- ZnInGaO4 (indium gallium zinc oxide) [R3m], P_O, RTA at 300 K, ordered model, O site with 3 Ga and 1 Zn neighbors, q = -1, defect density 1e20 cm⁻³, without phonon-carrier scattering: r2SCAN + T-matrix and Boltzmann transport (remark: this method missed its lab check on dopants that give free carriers; the defect's scattering is probably a little low; the real, disordered material conducts heat much less well) phonon mean-free-path threshold below which 50% of heat conduction occurs 220 nm
- Mn-for-Si substitution at the (101) twin interface in TiSi2 with the C54 structure, in place of one silicon atom 2.0 Å off the boundary plane, one impurity atom per 0.80 nm², indexed with a < b < c: DFT-r2SCAN (remark: not checked against measurements) impurity segregation energy with respect to a substitutional lattice site in bulk TiSi2 (negative if bound) -0.56 eV
- [Hf(C4H3O6)(H2O)5]⁺ in aqueous solution, dodecahedral, singlet, ligand bound by 1 alcohol O and 2 carboxyl O, protonated at alcohol O; ligand, in any protonation state: L-tartrate: ωB97M-V/SMD//B3LYP-D4 with no outer waters Hf IAO atomic charge 1.76 e, net IAO charge of the L-tartrate ligand -1.82 e, mean IAO partial charge on the H₂O ligands 0.21 e, intrinsic atomic orbital (IAO) charge of the most positive hydrogen 0.446 e
- cubic scandia [Ia-3], F_i: r2SCAN with HSE06 band edges (remark: a lower state may be missing; a further charge may be stable) minimum stable charge state -1 e